With DD-PBE0 on HSE06 geometries, we obtain for a beryllium dopant on a gallium site complexed with an arsenic dopant on a nitrogen site in hexagonal gallium(III) nitride (charge 0, spin 1/2, about Cs symmetry, nucleus: Ga with 3 N at 1.92 to 1.93 Å and 1 As at 2.30 Å, 2.3 Å from the atom with the most spin) a ⁶⁹Ga quadrupolar coupling constant CQ of 14.3 MHz and a spin-up minus spin-down electron count in the atom's Voronoi cell of 0.016 electrons.
With DD-PBE0 on HSE06 geometries, we obtain for a zinc dopant on a gallium site complexed with a zinc dopant on a gallium site in β-gallia (space group No. 12) (charge -1, spin 1/2, on the Ga site with 4 O at a mean 1.84 Å and the Ga site with 4 O at a mean 1.84 Å, about Cs symmetry, nucleus: Ga with 6 O at 1.89 to 2.11 Å, 3.54 Å from the atom with the most spin) a ⁶⁹Ga quadrupolar coupling constant CQ of -18.7 MHz and a spin-up minus spin-down electron count in the atom's Voronoi cell of -0.001 electrons.